{"compound": "orthorhombic dicobalt silicide", "system": "(110)-oriented surface, 8.8 Å film", "method": "LDA", "remark": "doubtful: it includes the strain energy of another functional's geometry", "specific surface energy [J/m²]": 3.3}